First-principles data

crystal, space group, theory, lowest optical phonon at the zone centre (negative if imaginary) [cm⁻¹]
Ba2Rh2Si, R-3m, PBEsol, 36.42